First-principles data

Q: What does r²SCAN give for C (No. 227) (relaxed [111] tensile loading at a fixed hydrostatic pressure of 8 GPa, with the pressurized crystal as the stress and strain reference)?
A: The bond length d of the most stretched C–C pair at a tensile strain of 0% is 1.532 angstrom, the bond length d of the most stretched C–C pair at a tensile strain of 1% is 1.547 angstrom, the bond length d of the most stretched C–C pair at a tensile strain of 2.5% is 1.570 angstrom, the bond length d of the most stretched C–C pair at a tensile strain of 5% is 1.612 angstrom, the bond length d of the most stretched C–C pair at a tensile strain of 7.5% is 1.658 angstrom and the bond length d of the most stretched C–C pair at a tensile strain of 10% is 1.711 angstrom.